| crystal | space group | system | method | remark | formation energy relative to that of interstitial O next to a vacancy of Al [eV] |
|---|---|---|---|---|---|
| Cu3Al | Pmmn | O at a vacancy of Cu near Cu on Al's site, with the a axis shorter than b | DFT (PBEsol) | not checked against measurements | -0.72 |